Simulation summary

PBE predicts that rhombohedral ScAlO$_{3}$ (scandium orthoaluminate) (R3c) (biaxial ε$_{∥}$ = +3%, (0001) plane) has a strain normal to the (0001) plane of -2.045 %.
PBEsol gives rhombohedral Fe$_{3}$RuSi$_{4}$ (R3) (biaxial ε$_{∥}$ = -0.5%, (0001) plane) a strain normal to the (0001) plane of 0.321 %.